First-principles data

formula	symmetry	system	theory	work function Φ [eV]
CoPt5Ni4	P4/mmm	(110) surface, 7.6 Å film	PBEsol	5.37
Co1 Mg2 Sn1	P6_3/mmc, No. 194	(11-20) face, 8.8 Å film	HSE06	4.16
Pd1 Rh4 Ta5	P4/mmm, No. 123	(101) face, 8.4 Å film	r2SCAN	4.09
Ag2 Al1 Ga1 Y1	P4/nmm, No. 129	(100) face, 8.3 Å film	PBEsol	4.13